At the r2SCAN+rVV10 level, Au2Se (space group Pn-3m) shows a valence-band separation E<sub>v1</sub> − E<sub>v2</sub> of 0.00 eV.

According to r2SCAN+rVV10, monoclinic ZnSb<sub>2</sub> (space group P2<sub>1</sub>/c) has an elastic stiffness C44 of 17.1 GPa, an elastic stiffness C55 of 28.4 GPa, an elastic stiffness C66 of 28.7 GPa, an elastic stiffness C15 of -3.8 GPa, an elastic stiffness C25 of 3.7 GPa and an elastic stiffness C35 of 0.6 GPa.

At the r2SCAN+rVV10 level, triclinic C<sub>16</sub>H<sub>28</sub>N<sub>6</sub>O<sub>18</sub>P<sub>4</sub>Zn<sub>2</sub> (space group P-1) shows a shear modulus of 12.8 GPa, a tensile modulus of 33.6 GPa, a Poisson's ratio (μ) of 0.32, a mass per unit volume of 2.07 g/cc, a modulus of hydrostatic compression of 26.1 GPa and a universal anisotropy factor A<sub>U</sub> of 2.3.

According to DFT-r2SCAN, tetragonal Al<sub>2</sub>ZnSc (space group P4/mmm) has a Zn quadrupolar coupling constant C<sub>Q</sub> (absolute value) of 7.00 MHz, a maximum zinc nuclear quadrupole resonance (NQR) frequency of 2.10 MHz, an EFG V<sub>zz</sub> (Al) of 1.90 ×10²¹ V/m², an asymmetry parameter η of the Al EFG tensor of 0.29, an Al quadrupolar coupling constant C<sub>Q</sub> (absolute value) of 6.72 MHz and a maximum aluminum nuclear quadrupole resonance (NQR) frequency of 1.98 MHz.

At the DFT-r2SCAN level, rhombohedral Ir<sub>8</sub>ScY<sub>3</sub> (space group R3m) shows an Y 4d PDOS at E<sub>F</sub> (states/eV/Y atom) of 0.41, a Sc 3d PDOS at E<sub>F</sub> (states/eV/Sc atom) of 0.49 and an Ir 5d PDOS at E<sub>F</sub> (states/eV/Ir atom) of 0.52.

According to r2SCAN+rVV10, aubertite (CuAl(SO<sub>4</sub>)<sub>2</sub>Cl·14H<sub>2</sub>O) has a net magnetization of 0.023 T.

At the DFT-r2SCAN level, TaRhCu (space group Imm2) shows a ΔE<sub>f</sub> of -0.34 eV/atom.

According to r2SCAN+rVV10 shifted to the HSE06 gap, tetragonal Tl<sub>2</sub>Cs<sub>3</sub>I<sub>3</sub>Br<sub>2</sub> (space group I4/mmm) has a direct-transition absorption onset at α = 1 × 10⁴ cm⁻¹ of 4.17 eV, a computed offset of the absorption onset above the band gap of 0.49 eV, a direct-transition absorption onset at α = 10 × 10⁴ cm⁻¹ of 4.45 eV, a coefficient of direct absorption for 589 nm light of 0.00 per μm and a maximum theoretical PV efficiency for a 0.5-micrometer-thick absorber (direct absorption only) of 0.0 %.